First-principles data

r²SCAN predicts that ScY$_{2}$Ge$_{2}$ (P4/mbm) has a plasma frequency of 2.50 eV, a rms Fermi velocity of 2.96 ×10⁵ m/s, a resistivity times mean free path of 25.8 ×10⁻¹⁶ Ω m², a lowest plasma frequency of 1.78 eV, a highest plasma frequency of 2.80 eV and a resistivity times mean free path along best axis of 21.2 ×10⁻¹⁶ Ω m². r²SCAN gives Ga$_{2}$PtPdCa (P4/nmm) a quadrupole coupling size (Pd) of 80.6 MHz and a highest NQR line (Pd) of 24.2 MHz.